Simulation summary

Task: estimate the LDA result for B3PAsSb in #156.
Answer: C13 39.98 GPa, C33 338.0 GPa, C44 110.7 GPa, isotropic Poisson ratio (VRH) 0.154, estimated Vickers hardness (empirical correlation) 18.46 GPa and speed of sound (longitudinal, polycrystalline) 7.619 km s⁻¹

Task: estimate the AM05 result for HfNbC2 in #123.
Answer: C13 108.2 GPa, C33 673.4 GPa, C44 185.3 GPa, isotropic Poisson ratio (VRH) 0.202, speed of sound (longitudinal, polycrystalline) 7.360 km s⁻¹ and polycrystalline shear wave velocity 4.499 km s⁻¹

Q: What does PBE give for Ba3SeTe2 in #187?
A: The C13 is 18.23 GPa, the C33 is 60.82 GPa and the C44 is 17.01 GPa.

Task: estimate the PBEsol result for WSiC2 in #115.
Answer: C13 177.2 GPa, C33 359.4 GPa, C44 65.94 GPa, Drude plasma energy ħω_p averaged over directions 5.727 eV, unscreened plasma energy in the basal plane 5.940 eV and ωp ∥ c 5.276 eV

Task: estimate the LDA result for HgGeSeTe in #123.
Answer: C13 34.29 GPa, C33 116.9 GPa, C44 16.82 GPa, isotropic Poisson ratio (VRH) 0.313, speed of sound (longitudinal, polycrystalline) 3.585 km s⁻¹ and polycrystalline shear wave velocity 1.871 km s⁻¹

Task: estimate the r2SCAN+rVV10 result for ordered Sn0.125Si0.875 in #121.
Answer: C13 59.19 GPa, C33 149.9 GPa, C44 72.59 GPa, isotropic Poisson ratio (VRH) 0.225, estimated Vickers hardness (empirical correlation) 9.113 GPa and speed of sound (longitudinal, polycrystalline) 7.483 km s⁻¹

Task: estimate the PBEsol result for ordered Zr0.5Hf0.5N in #123.
Answer: C13 114.8 GPa, C33 621.0 GPa, C44 122.6 GPa, isotropic Poisson ratio (VRH) 0.253, speed of sound (longitudinal, polycrystalline) 6.852 km s⁻¹ and polycrystalline shear wave velocity 3.939 km s⁻¹

Q: What does PBE+D3(BJ) give for MoAsBr in R3m?
A: The C13 is 22.87 GPa, the C33 is 69.72 GPa, the C44 is 24.67 GPa and the isotropic Poisson ratio (VRH) is 0.223.